DFT results

## Pt7HfCa2P3 (I-4m2)
DFT (r2SCAN) results
incompressibility: 164 GPa

## InAuMgCa (Amm2)
DFT (r2SCAN) results
incompressibility: 56 GPa

## ScNi4As2 (P42/mnm)
DFT (r2SCAN) results
incompressibility: 169 GPa

## Ti3CrAl2 (Cmmm)
DFT (r2SCAN) results
incompressibility: 139 GPa